CdVO3 (space group No. 140) / PBEsol+SOC / electronic DOS in a window of about ±0.2 eV centered on the Fermi energy: 0.436 states/eV per atom / largest local spin magnetic moment μ_spin: 0.206 μB / highest atom-resolved orbital moment m_L in absolute value: 0.004 μB
Y5SeP4 (space group No. 166) / r²SCAN / electronic DOS in a window of about ±0.2 eV centered on the Fermi energy: 0.192 states/eV per atom
Pd2C (space group No. 140) / PBEsol+SOC / electronic DOS in a window of about ±0.2 eV centered on the Fermi energy: 0.533 states/eV per atom
Ti2Nb3Cu5 (space group No. 123) / r2SCAN+rVV10 / electronic DOS in a window of about ±0.2 eV centered on the Fermi energy: 0.925 states/eV per atom
Hf4NbGa3 (space group No. 139) / SG4 / electronic DOS in a window of about ±0.2 eV centered on the Fermi energy: 0.340 states/eV per atom
Pb2TeSe6 (space group No. 162) / LAK / electronic DOS in a window of about ±0.2 eV centered on the Fermi energy: 0.527 states/eV per atom
ZrTi3Bi2P2 (space group No. 156) / PBEsol / electronic DOS in a window of about ±0.2 eV centered on the Fermi energy: 0.398 states/eV per atom / shear modulus (VRH average): 65.66 GPa / Hill Young's modulus E_H: 165.4 GPa / C11: 176.0 GPa / C12: 76.98 GPa / C13: 87.16 GPa
W4Ru2CoCu (space group No. 38) / optB88-vdW / electronic DOS in a window of about ±0.2 eV centered on the Fermi energy: 0.711 states/eV per atom
PdPbI6 (space group R-3m) / LDA (remark: doubtful: the average over energy may be far from the value at the Fermi level itself, and can even change the other way) / electronic DOS in a window of about ±0.2 eV centered on the Fermi energy: 0.560 states/eV per atom
CuSbSe (space group No. 31) / r2SCAN+D3(BJ) / electronic DOS in a window of about ±0.2 eV centered on the Fermi energy: 0.330 states/eV per atom
Sc3RuGa3Ge2 (space group P-62m) / PBEsol / electronic DOS in a window of about ±0.2 eV centered on the Fermi energy: 0.300 states/eV per atom
TiNi2Si6 (space group No. 164), -3% (0001) biaxial strain, out-of-plane dimension fixed / TASK / electronic DOS in a window of about ±0.2 eV centered on the Fermi energy: 0.285 states/eV per atom
TiSnTeS3, sheet, on the lattice of ZrSnTeS3 / rev-vdW-DF2 / electronic DOS in a window of about ±0.2 eV centered on the Fermi energy: 0.218 states/eV per atom
TiWNiAl5 (space group No. 3) / LDA / electronic DOS in a window of about ±0.2 eV centered on the Fermi energy: 0.602 states/eV per atom
Ti5In2 (space group C2/m), -1% uniaxial strain along [001] / rMS-RPBEl / electronic DOS in a window of about ±0.2 eV centered on the Fermi energy: 0.959 states/eV per atom
Zr4VN5 (space group R-3m) / optB88-vdW / electronic DOS in a window of about ±0.2 eV centered on the Fermi energy: 0.477 states/eV per atom
ZrTiSe2Te2 (space group No. 164) / v2-sregTM / electronic DOS in a window of about ±0.2 eV centered on the Fermi energy: 0.476 states/eV per atom
Eu2BiSb2 (space group Immm) / r²SCAN / electronic DOS in a window of about ±0.2 eV centered on the Fermi energy: 1.345 states/eV per atom / spin polarization around the Fermi energy: 77.56 % / largest local spin magnetic moment μ_spin: 6.472 μB
VPbGe (space group No. 151) / PBEsol+SOC / electronic DOS in a window of about ±0.2 eV centered on the Fermi energy: 0.721 states/eV per atom / largest local spin magnetic moment μ_spin: 0.407 μB / highest atom-resolved orbital moment m_L in absolute value: 0.003 μB
IrPd2 (space group I4/mmm), at 12 GPa / vdW-DF / electronic DOS in a window of about ±0.2 eV centered on the Fermi energy: 1.690 states/eV per atom / average v_F: 3.349 10⁵ m/s
SnAl2C (space group No. 166), with the lattice vectors of GaAl2C / PBEsol / electronic DOS in a window of about ±0.2 eV centered on the Fermi energy: 0.210 states/eV per atom / average v_F: 11.30 10⁵ m/s
TiIrCuIn (space group F-43m), +1.6% biaxial strain in the (111) plane / PBEsol / electronic DOS in a window of about ±0.2 eV centered on the Fermi energy: 0.854 states/eV per atom / average v_F: 2.837 10⁵ m/s / strain energy per atom: 6.389 meV/atom / half-trace of the in-plane stress tensor (compression negative): 4.296 GPa
Ti5Nb (space group No. 38) / PBEsol / electronic DOS in a window of about ±0.2 eV centered on the Fermi energy: 1.360 states/eV per atom
MgErIr4 (space group No. 216) / PBEsol / electronic DOS in a window of about ±0.2 eV centered on the Fermi energy: 1.727 states/eV per atom / spin polarization around the Fermi energy: -53.98 % / largest local spin magnetic moment μ_spin: 2.653 μB
Zr2V3Cu (space group No. 166) / GAM / electronic DOS in a window of about ±0.2 eV centered on the Fermi energy: 1.258 states/eV per atom
Ru4Cu3Al3 (space group No. 8), (001)-plane biaxial strain: -0.8% / PBEsol / electronic DOS in a window of about ±0.2 eV centered on the Fermi energy: 0.867 states/eV per atom / strain energy per atom: 1.188 meV/atom / half-trace of the in-plane stress tensor (compression negative): -1.695 GPa
LuNi5 (space group No. 191), under uniaxial strain of +3% in the [0001] direction, other dimensions fixed / PBEsol / electronic DOS in a window of about ±0.2 eV centered on the Fermi energy: 1.065 states/eV per atom / spin polarization around the Fermi energy: -26.59 % / largest local spin magnetic moment μ_spin: 0.369 μB / strain energy per atom: 11.68 meV/atom / uniaxial stress σ (positive in tension): 9.429 GPa
Pd5PbAs (space group No. 123), -2.4% (001) biaxial strain, out-of-plane dimension fixed / PBEsol (remark: doubtful) / electronic DOS in a window of about ±0.2 eV centered on the Fermi energy: 0.376 states/eV per atom / strain energy per atom: 23.17 meV/atom
ScPd6Te (space group No. 123) / HSE06 / electronic DOS in a window of about ±0.2 eV centered on the Fermi energy: 0.354 states/eV per atom / shear modulus (VRH average): 52.40 GPa / Hill Young's modulus E_H: 140.5 GPa / C11: 208.4 GPa / C12: 117.3 GPa / C13: 118.7 GPa
Zr2NbSe3Te3 (space group No. 156) / v2-sregTM / electronic DOS in a window of about ±0.2 eV centered on the Fermi energy: 0.475 states/eV per atom
BaBi2 (space group No. 12) / r²SCAN (remark: doubtful) / electronic DOS in a window of about ±0.2 eV centered on the Fermi energy: 0.392 states/eV per atom
Ti2VS2Se4 (space group No. 156) / rev-vdW-DF2+SOC / electronic DOS in a window of about ±0.2 eV centered on the Fermi energy: 0.413 states/eV per atom / largest local spin magnetic moment μ_spin: 0.686 μB / highest atom-resolved orbital moment m_L in absolute value: 0.017 μB